Simulation summary

## O-vacancy defect near the Hf0.5Zr0.5O2(100) (orthorhombic)/Al2O3 (amorphous) interface, 0.0 Å deep in a-Al2O3, measured from interface 1
HSE06 results
remark: one site in one model; one charge is only metastable; the glass itself may hold the carrier; this method missed its lab check
transition level above valence band of orthorhombic Hf0.5Zr0.5O2 (-1/-2): 5.73 eV